Calculated properties

r²SCAN+rVV10 run on Ru (0001) in contact with SrF₂ (110) (remark: this method failed a lab check: a work of adhesion's change between two substrates) finished: work of separation = 0.54 J/m², work of adhesion (at most twice the metal's surface energy) = 0.54 J/m², contact angle = 146 degrees
r²SCAN with hybrid band edges run on film of a-La₀.₉Lu₀.₁O₁.₅ on GaN (remark: a learned potential made the glass) finished: hole barrier = 0.017 eV
r²SCAN+rVV10 run on monolayer SnSe2 on Au(110) finished: unrelaxed work of separation = 0.989 J/m², spacing = 2.278 Å, work function of the contact = 5.052 eV, change of vacuum level on adding the sheet = 0.011 eV
r²SCAN+rVV10 with HSE06 band edges run on Al (001) in contact with 4H-type SiC (101̄0) finished: electron barrier = 1.58 eV; vs experiment: Al on SiC: Schottky barrier for electrons = 1.3 eV (300 K, n-type; average where reported values spread)